Computed values

According to r²SCAN, Ta4CuGa (space group I422) has a nearest neighbours (Cu–Ga) of 2.51 Å and a nearest neighbours (Ta–Cu) of 2.67 Å.
According to r²SCAN, tetragonal Th2LiSi2 (space group P4/mbm) has a nearest neighbours (Si–Si) of 2.39 Å, a nearest neighbours (Li–Si) of 2.97 Å and a nearest neighbours (Th–Si) of 3.03 Å.
At the r²SCAN level, monoclinic ordered Au2In0.5Ga0.5Bi (space group P2/m) shows a nearest neighbours (Au–Ga) of 2.65 Å, a nearest neighbours (Au–In) of 2.79 Å and a nearest neighbours (Au–Bi) of 2.94 Å.
At the r²SCAN level, monoclinic Au2PtLa8 (space group C2/m) shows a nearest neighbours (La–Au) of 3.01 Å and a nearest neighbours (La–Pt) of 3.09 Å.
According to r²SCAN+rVV10, Cs4K2SbAs (space group P-6m2) has a nearest neighbours (K–As) of 3.49 Å, a nearest neighbours (K–Sb) of 3.49 Å, a nearest neighbours (Cs–Cs) of 3.76 Å and a nearest neighbours (Cs–As) of 3.83 Å.
At the r²SCAN level, tetragonal Al4CoLaSi2 (space group P4/mmm) shows a nearest neighbours (Si–Si) of 2.33 Å, a nearest neighbours (Co–Al) of 2.44 Å and a nearest neighbours (La–Si) of 3.16 Å.
According to r²SCAN, monoclinic NiVGe (space group P2_1/m) has a nearest neighbours (Ni–Ge) of 2.32 Å and a nearest neighbours (V–Ge) of 2.54 Å.
At the r²SCAN level, rhombohedral Al2Bi2BaO7 (space group R32) shows a nearest neighbours (Al–O) of 1.74 Å, a nearest neighbours (Bi–O) of 2.07 Å and a nearest neighbours (Ba–O) of 2.75 Å.
At the r²SCAN+U level, monoclinic Ni2YbF8 (space group C2) shows a nearest neighbours (Ni–F) of 1.81 Å and a nearest neighbours (Yb–F) of 2.09 Å.
At the r²SCAN level, monoclinic InPt2La6 (space group C2/m) shows a nearest neighbours (La–Pt) of 2.74 Å and a nearest neighbours (La–In) of 3.40 Å.
According to r²SCAN, tetragonal PdFeV2 (space group P4/mmm) has a nearest neighbours (V–Fe) of 2.47 Å and a nearest neighbours (Pd–Pd) of 2.71 Å.
According to r²SCAN, tetragonal Pt3PdCa2Si4 (space group P-4m2) has a nearest neighbours (Pt–Si) of 2.41 Å, a nearest neighbours (Pd–Si) of 2.46 Å and a nearest neighbours (Ca–Pt) of 3.19 Å.